Calculated properties

- VZrSe₄, two-dimensional structure, isotropic in-plane strain of +1.2%: GGA-PBE density of states within about 0.2 eV of the Fermi level 0.533 states/eV per atom, spin polarisation near the Fermi level 84.28 %, largest spin moment on one atom 1.230 μB, energy relative to the unstrained cell 2.267 meV/atom, mean in-plane stress, positive in tension 0.829 N/m
- TaS2, sheet: r²SCAN density of states within about 0.2 eV of the Fermi level 0.767 states/eV per atom, mean in-plane Young's modulus of the sheet 112.5 N/m